Computed values

DFT (r2SCAN) predicts that the (11-20) facet of Li$_{2}$PbF$_{6}$ (space group P-31m, No. 162) (film 10.1 angstroms in thickness) has a VBM depth below vacuum of 8.1 eV. HSE06@PBE gives the (100) facet of PbFCl-type BaFI (film 9.2 angstroms in thickness) a VBM depth below vacuum of 5.8 eV. BEEF-vdW gives the (11-20) facet of LuBiO$_{3}$ (space group R3c, No. 161) (film 8.8 angstroms in thickness) a VBM depth below vacuum of 6.1 eV. DFT (LDA) gives the (11-20) surface of SnGe3S2Se2 (space group R3m) (3.9 Å film) a VBM depth below vacuum of 4.9 eV. rev-vdW-DF2 gives a two-dimensional crystal of Sn$_{2}$InSbTe$_{5}$ (space group P2$_{1}$, No. 4) (layer count 2) a VBM depth below vacuum of 4.5 eV. DFT (PBEsol) gives a neutral Zn vacancy in a sheet of ZnBr2 (36-atom cell) a VBM depth below vacuum of 6.4 eV. r²SCAN+rVV10 gives a two-dimensional crystal of γ-InSe (space group R3m, No. 160) (1 layer thick) a VBM depth below vacuum of 6.2 eV. DFT (PBEsol) gives the (010) surface of Pb4SnS3Se2 (space group Cm) (6.3 Å film) a VBM depth below vacuum of 4.3 eV.